Al7ScAg8O16 (space group P1, no. 1) by r²SCAN → rigidity modulus 28 GPa, tensile modulus 77 GPa
Ir2La4Te (0001) (space group R-3m, no. 166) by r2SCAN+D4 → surface formation energy 0.3 J m-2
Pt6La2Si (space group R-3m, no. 166) by r²SCAN → average volume per atom 19 Å³/atom
Al2Fe3Ge (10-12) (space group P63/mmc, no. 194) by r²SCAN → electron work function 4.2 eV
Co3ZnN (space group Pm-3m), (111) surface by r²SCAN → electron work function 5.2 eV
ordered In0.5Ga0.5O (space group Pbca, no. 61) by r²SCAN → density 6.03 g cm⁻³, formation energy ΔEcp relative to the most competing phases 183 meV atom⁻¹, cohesive energy 4.24 eV per atom
fcc Tl by r²SCAN → formation energy from the elements 0.0 eV per atom
Hf3CN2 (space group Immm), (010) surface by RPBE (remark: on (010), N next to Hf, H to C) → DFT-RPBE energy of side-by-side NH3 dissociation products -0.19 eV
Mo6LuLa35O72 (space group P1, no. 1) by r²SCAN → formation energy from the elements -3.4 eV per atom
K2Te2O5 (space group P21/c, no. 14) by r²SCAN → formation energy from the elements -1.5 eV per atom
InTlHo (space group Cmmm, no. 65), neutral thallium vacancy (VTl), Tl-rich regime by r²SCAN → energy of formation 0.7 eV
Co4Ni (space group I4/m), (120) surface by r²SCAN → electron work function 4.5 eV
ordered InAs0.875P0.125 (space group F-43m, no. 216), manganese interstitial defect (Mn_i) by r2SCAN+rVV10 → binding energy of a single interstitial Mn atom -2.13 eV, change in cell volume induced by one extra manganese atom 25.7 Å³, change in total magnetic moment of the cell on adding one Mn atom 4.59 Bohr magnetons
α-V2C by r²SCAN → computed bandgap energy 0.0 eV [experiment: VC0.5 (alloy, orthorhombic, Pbcn): band gap 0 eV (a metal, no gap)]
CaHf3N4 (space group Cmmm) by r²SCAN → B0 235 GPa
CuPdV3 (001) (space group P4/nmm, no. 129) by r²SCAN (remark: on the Cu side of (001), next to Cu) → Ea(H2O(g) dissociative adsorption, r2SCAN) 0.33 eV, r2SCAN H2O* dissociation barrier 0.89 eV, H2O dissociation TS energy (r2SCAN) 0.326 eV, H2O dissociated-state energy with the fragments next to each other (r2SCAN meta-GGA) -0.65 eV
Ti2SiC MAX phase (10-12) by PBEsol → electron work function 3.4 eV
Ca2FeSbO6 (space group P21/c), (11-1) surface by r2SCAN+U → surface formation energy 1.4 J m-2
Mg2AsN3 (space group Cmc21, no. 36), neutral magnesium vacancy (VMg), Mg-rich regime by r²SCAN → energy of formation 6.3 eV
Zr2MgO5 (space group Cmcm, no. 63) by r²SCAN → fully quasi-harmonic mean linear thermal expansivity at T = 300 K computed with r2SCAN 6.1 ×10⁻⁶ K⁻¹, percentage of the positive CTE contribution offset by negative-Grüneisen modes at 300 K (r2SCAN) 6 %, lowest linear thermal expansion coefficient in any direction at 300 K (r2SCAN) 4.4 ×10⁻⁶ K⁻¹, maximum coefficient of linear thermal expansion in any direction at 300 K (r2SCAN) 8.5 ×10⁻⁶ K⁻¹
Sn4RhHg3Ag8Se16 (001) (space group Cm, no. 8) by r²SCAN → surface formation energy 0.1 J m-2
Lu2BaO4 (space group Cmcm, no. 63) by r²SCAN → density 8.72 g cm⁻³, formation energy ΔEcp relative to the most competing phases 45 meV atom⁻¹, cohesive energy 6.68 eV per atom
ordered Cs0.75K0.25EuMo2O8 (space group F222, no. 22) by HSE06 → computed bandgap energy 3.1 eV
AlZr2N MAX phase (21-30) by PBEsol → electron work function 3.2 eV
La2SbH3 (space group P-3m1, no. 164) by r²SCAN → net magnetization 0.0 μB/atom
HfO2 (space group Pca21, no. 29) by DD-RSH-CAM with spin-orbit coupling → computed bandgap energy 7.1 eV [experiment: HfO2 (phase not stated): band gap 5.8 eV]
Co2Fe (space group P4/mmm, no. 123) by r²SCAN → rms electron velocity at the Fermi level 5.31 10⁵ m/s, plasma frequency for light polarized along a 6.81 eV, ωp (E ∥ b) 6.81 eV, ωp,c 7.07 eV
Sn3Be8PtSi4As16 (space group I-4, no. 82) by r²SCAN → density 4.97 g cm⁻³, formation energy ΔEcp relative to the most competing phases 84 meV atom⁻¹, cohesive energy 3.66 eV per atom, D(EF) 0.09 per eV per atom
Bi8Ni3Y4 (space group P-42m, no. 111) by r2SCAN+rVV10 → density 9.74 g cm⁻³, formation energy ΔEcp relative to the most competing phases 31 meV atom⁻¹, cohesive energy 4.08 eV per atom, D(EF) 0.43 per eV per atom
BeCd8Mg3Te12 (space group P1, no. 1) by HSEsol → net magnetization 0.0 μB/atom
IrCaSi2 (100) (space group Cmcm, no. 63) by r²SCAN → electron work function 4.0 eV
Fe2MnGe3 (space group Cmmm, no. 65), dilute limit of In doping by r²SCAN → enthalpy of solution of In 0.20 eV, E_sol(In) at the solubility limit 0.20 eV, In-induced volume change per dopant atom 6.9 Å³